- adsorbed Nb4 cluster on otherwise adsorbate-free wurtzite ZnO(10-10), without surface reaction: rev-vdW-DF2 (remark: the same calculation in r2SCAN+rVV10 missed its lab check; rests on an intact structure that is metastable against reacting with the surface; the flat form isn't level) flat-lying to heaped or upright conversion energy 0.55 eV
- Si vacancy near the interface in a HfO2/SiO2/Si0.75Ge0.25(001) stack, Si0.75Ge0.25 strained to Si, 1.6 Å from interface 4 on the Si0.75Ge0.25 side, lower Si0.75Ge0.25 (001) abutting SiO2, 4×Si coordination: HSE06 (remark: one site in one model; the defect moves or rebonds away from this site) M_tot (spin) for charge state +1 1 μB, R_min(Si-Si) across the vacancy (charge +1) 2.98 Å, highest Hirshfeld atomic spin density, on Si, q = +1 0.53 μB
- bare surface of noncrystalline Al2O3, etch step *AlCl + HCl(g) → *AlCl-Cl + H (on 1 Cl) (HCl splitting its H-Cl bond; once the site has reacted with 1 HCl), Al site with starting neighbours O 1.71 Å, O 1.79 Å, O 1.82 Å, Cl 2.11 Å, cell area 1.11 nm²: rev-vdW-DF2//r²SCAN+rVV10 (remark: not checked against measurements; a lower path may exist; one patch of a glass that a learned potential made; other bonds change too; the product isn't quite the equation's) ΔE‡_rev 0.69 eV
- third intermediate in the aqueous cleavage of the Ta-O bond of TaO(OH)2-OTaO(OH)2 (a cluster model of Ta2O5) by two HF, 3 further explicit waters, etchant at 1 mol/L, its parts already together, a path on which the metal first binds the new group; at this point: with the bond whole and a new group other than water on the metal: B3LYP-D4/C-PCM Ta(central)–O(leaving) bond length 2.128 Å